Simulation summary

| compound | space group | case | method | remark | result |
|---|---|---|---|---|---|
| Sr₂TiSnO₆ | #225 | on the lattice of Ba2TiSnO6 | DFT (PBE) | - | average distance from each atom to its closest neighbor 2.189 Å; Sr-site bond length averaged over the 12 nearest neighbours 2.899 Å |
| Ru3Ni3P4 | Pmm2 | +1.6% uniaxial strain along [001], other dimensions held | DFT (PBE) | - | average distance from each atom to its closest neighbor 2.271 Å; min. P–1NN distance 2.208 Å; longest P–X distance (X = first-shell neighbor) 2.593 Å |
| aktashite (Cu₆Hg₃As₄S₁₂) | - | -3% uniaxial strain along [0001], other dimensions held | DFT (PBEsol) | - | average distance from each atom to its closest neighbor 2.280 Å; min. S–1NN distance 2.219 Å; longest S–X distance (X = first-shell neighbor) 2.558 Å |
| MgLaYO₄ | #107 | on the lattice of MgLaScO4 | r2SCAN meta-GGA | - | average distance from each atom to its closest neighbor 2.045 Å; avg. 1NN shell distance (Y site) 2.184 Å |
| trigonal Te | #152 | -2.4% biaxial strain in the (0001) plane, other dimensions held | PBE+D3(BJ) | - | average distance from each atom to its closest neighbor 2.912 Å; min. Te–1NN distance 2.912 Å; longest Te–X distance (X = first-shell neighbor) 2.912 Å |
| B2 MnNi | #221 | +2.4% biaxial strain in the (110) plane, other dimensions held | DFT (PBE) | not the ground state | average distance from each atom to its closest neighbor 2.528 Å; min. Ni–1NN distance 2.528 Å; longest Ni–X distance (X = first-shell neighbor) 2.568 Å |
| LaMg | Pm-3m | on the lattice of LaHg | DFT (PBEsol) | - | average distance from each atom to its closest neighbor 3.327 Å; Mg-site bond length averaged over the 8 nearest neighbours 3.327 Å |
| Sr₃Hf₂O₇ | #139 | on the lattice of Sr3Ru2O7 | DFT (PBE) | - | average distance from each atom to its closest neighbor 2.123 Å; Hf-site bond length averaged over the 6 nearest neighbours 2.007 Å |
| BaAg5 | P6/mmm | on the lattice of BaSn5 | DFT (PBEsol) | - | average distance from each atom to its closest neighbor 2.942 Å; avg. 1NN shell distance (Ag site) 3.169 Å |
| CaGaSnH | #156 | - | DFT (PBE) | doubtful | average distance from each atom to its closest neighbor 2.186 Å |
| Mg₂HgZnO₄ | #99 | +2.4% shear strain between [110] and [001] | DFT (PBE) | - | average distance from each atom to its closest neighbor 2.069 Å; min. Mg–1NN distance 2.009 Å; longest Mg–X distance (X = first-shell neighbor) 2.147 Å |
| Mo2S3Se | - | sheet, +2% biaxial strain in its plane | DFT (PBE) | - | average distance from each atom to its closest neighbor 2.446 Å; out-of-plane distance between the outermost atoms 3.242 Å; min. S–1NN distance 2.419 Å; longest S–X distance (X = first-shell neighbor) 2.436 Å |
| PbSnGeTe4 | - | sheet, +1.6% biaxial strain in its plane | DFT (PBEsol) | - | average distance from each atom to its closest neighbor 2.950 Å; out-of-plane distance between the outermost atoms 10.85 Å; min. Ge–1NN distance 2.862 Å; longest Ge–X distance (X = first-shell neighbor) 3.046 Å |
| Na₂TaNbO₆ | #123 | +1.12% shear strain between [001] and [100] | DFT (PBEsol) | - | average distance from each atom to its closest neighbor 2.129 Å; min. Ta–1NN distance 1.973 Å; longest Ta–X distance (X = first-shell neighbor) 1.977 Å |
| Ti2O3 | R-3c | on the lattice of V2O3 | DFT (PBE) | - | average distance from each atom to its closest neighbor 1.964 Å; Ti-site bond length averaged over the 6 nearest neighbours 2.002 Å |
| Sn₃Bi₂ | #224 | on the lattice of Cd3Bi2 | DFT (PBEsol) | - | average distance from each atom to its closest neighbor 2.984 Å; Sn-site bond length averaged over the 4 nearest neighbours 2.984 Å |